DFT results

Task: estimate the SevenNet-0 (machine-learned potential) result for tetragonal ordered Ta3Al0.5Ga0.5 (P-4m2).
Answer: G_VRH 46.51 GPa, Young's modulus E in the Hill approximation 128.9 GPa, single-crystal elastic constant C11 253.0 GPa, single-crystal elastic constant C12 154.0 GPa, single-crystal elastic constant C13 155.3 GPa and single-crystal elastic constant C33 252.3 GPa

Task: estimate the rVV10 result for monoclinic C18H19Br2FeN6O3S2 (Cc) (remark: doubtful: the run may have ended in a false, metastable or unconverged electronic or spin state).
Answer: G_VRH 3.87 GPa, Young's modulus E in the Hill approximation 10.65 GPa and maximum atom-resolved spin moment 3.641 μ_B

Task: estimate the PET-MAD-S 1.6 (machine-learned potential) result for Sr3Li4Si2 (C2/m) (remark: doubtful: it relaxed to a cell whose proportions differ from the given one's by over 8%).
Answer: G_VRH 16.95 GPa, Young's modulus E in the Hill approximation 41.98 GPa, ν_VRH 0.238, longitudinal wave velocity of the polycrystalline aggregate 4.485 km/s, S-wave velocity of the polycrystalline material 2.630 km/s and Debye temperature from elastic constants 292.6 K

Task: estimate the PET-OMat-S (machine-learned potential) result for orthorhombic PbSn2HgTe4 (Imma) (ordered Imma structure with 62% unlike-atom pairs).
Answer: G_VRH 13.14 GPa, Young's modulus E in the Hill approximation 35.40 GPa, highest Γ-point phonon frequency of the simulation cell 120.8 cm-1, energy relative to the P2/m ordering 2.090 meV per atom, ν_VRH 0.347 and longitudinal wave velocity of the polycrystalline aggregate 2.763 km/s

Q: What does MEAM (force field) give for monoclinic MnCo2Fe8 (C2/m)?
A: The G_VRH is 80.00 GPa, the Young's modulus E in the Hill approximation is 209.2 GPa, the ν_VRH is 0.308, the longitudinal wave velocity of the polycrystalline aggregate is 5.998 km/s, the S-wave velocity of the polycrystalline material is 3.162 km/s and the Debye temperature from elastic constants is 463.8 K.

Task: estimate the r2SCAN+D3(BJ) result for SiAs (R3m).
Answer: G_VRH 27.78 GPa, Young's modulus E in the Hill approximation 67.39 GPa, single-crystal elastic constant C11 159.4 GPa, single-crystal elastic constant C12 33.09 GPa and single-crystal elastic constant C13 9.79 GPa

Task: estimate the PET-OMat-S (machine-learned potential) result for Mo2Co3Al (P63/mmc).
Answer: G_VRH 121.0 GPa, Young's modulus E in the Hill approximation 306.5 GPa, energy difference ΔE with respect to the Cmmm phase -62.44 meV per atom, ν_VRH 0.266, longitudinal wave velocity of the polycrystalline aggregate 6.567 km/s and S-wave velocity of the polycrystalline material 3.706 km/s

Task: estimate the MACE-MPA-0 (machine-learned potential) result for ZrNiSi2 (Cmcm).
Answer: G_VRH 53.05 GPa, Young's modulus E in the Hill approximation 142.5 GPa, ν_VRH 0.343, longitudinal wave velocity of the polycrystalline aggregate 6.187 km/s, S-wave velocity of the polycrystalline material 3.024 km/s and Debye temperature from elastic constants 412.4 K

Q: What does PET-MAD-S 1.6 (machine-learned potential) give for triclinic MgAg2GeSe4 (P1)?
A: The G_VRH is 13.31 GPa, the Young's modulus E in the Hill approximation is 36.47 GPa, the highest Γ-point phonon frequency of the simulation cell is 288.4 cm-1, the energy relative to the I-4 ordering is 19.63 meV per atom, the ν_VRH is 0.370 and the longitudinal wave velocity of the polycrystalline aggregate is 3.579 km/s.

Task: estimate the SevenNet-0+D3(BJ) (machine-learned potential) result for Ca5N2SeS (Cm).
Answer: G_VRH 29.91 GPa, Young's modulus E in the Hill approximation 77.04 GPa, ν_VRH 0.288, longitudinal wave velocity of the polycrystalline aggregate 5.786 km/s, S-wave velocity of the polycrystalline material 3.159 km/s and Debye temperature from elastic constants 380.8 K

Task: estimate the MACE-MPA-0 (machine-learned potential) result for NaAg2YCl6 (R3).
Answer: G_VRH 6.70 GPa, Young's modulus E in the Hill approximation 18.55 GPa, single-crystal elastic constant C11 37.03 GPa, single-crystal elastic constant C12 23.14 GPa, single-crystal elastic constant C13 20.85 GPa and single-crystal elastic constant C33 35.37 GPa

Task: estimate the MACE-MPA-0 (machine-learned potential) result for hexagonal CrPtAl (P63/mmc) (remark: not the ground state).
Answer: G_VRH 59.00 GPa, Young's modulus E in the Hill approximation 155.4 GPa, single-crystal elastic constant C11 301.5 GPa, single-crystal elastic constant C12 138.8 GPa, single-crystal elastic constant C13 85.58 GPa and single-crystal elastic constant C33 152.0 GPa

Q: What does PET-OMAD-S (machine-learned potential) give for Cd3AsCl3 (Pm)?
A: The G_VRH is 8.97 GPa, the Young's modulus E in the Hill approximation is 23.73 GPa, the ν_VRH is 0.323, the longitudinal wave velocity of the polycrystalline aggregate is 2.943 km/s, the S-wave velocity of the polycrystalline material is 1.503 km/s and the Debye temperature from elastic constants is 159.6 K.

Q: What does PET-OMat-S (machine-learned potential) give for monoclinic Co3IrNi2 (P2/m)?
A: The G_VRH is 103.9 GPa, the Young's modulus E in the Hill approximation is 262.1 GPa, the ν_VRH is 0.262, the longitudinal wave velocity of the polycrystalline aggregate is 5.263 km/s, the S-wave velocity of the polycrystalline material is 2.990 km/s and the Debye temperature from elastic constants is 437.3 K.

Task: estimate the PET-OMAD-S (machine-learned potential) result for rhombohedral HfTa2Si2C5 (R3m).
Answer: G_VRH 72.43 GPa, Young's modulus E in the Hill approximation 193.0 GPa, single-crystal elastic constant C11 321.7 GPa, single-crystal elastic constant C12 115.3 GPa, single-crystal elastic constant C13 127.9 GPa and single-crystal elastic constant C33 345.4 GPa

Q: What does GFN1-xTB (tight binding) give for cubic TiPd7 (Fm-3m) (pressurized to 3 GPa)?
A: The G_VRH is 42.27 GPa, the Young's modulus E in the Hill approximation is 116.5 GPa, the single-crystal elastic constant C11 is 191.9 GPa, the single-crystal elastic constant C12 is 143.9 GPa, the single-crystal elastic constant C44 is 61.67 GPa and the ν_VRH is 0.379.